Computed values

crystal & system & method & remark & result \\
\hline
MgO & N–vacancy complex (N_{O}–V_{Mg}), charge -1, spin 1, about C2v symmetry, nucleus: Mg with 5 O at 2.01 to 2.09 Å and 1 N at 2.24 Å, 2.24 Å from the atom with the most spin & DFT-HSE06 & - & magnesium-25 quadrupole coupling constant eQV_zz/h 4.64 MHz; EFG asymmetry parameter η 0.05; local spin population from Voronoi analysis 0.031 electrons; l = 0 projected spin population in the atom's PAW sphere 0.001 electrons; Np↑ − Np↓ in the atom's PAW sphere 0.005 electrons; d-projected spin magnetization within the atom's PAW sphere 0.004 electrons \\
clean NiAl(110) surface & ordered monolayer of the carboxylic acid C3H6O2 (R-COOH → RCOO* + ½ H2, R = ethyl) & optB88-vdW on rev-vdW-DF2 geometries & this kind of calculation missed its lab check & coverage Γ with the lowest energy per adsorbed molecule (3.46 or 4.33) 4.33 molecules/nm² \\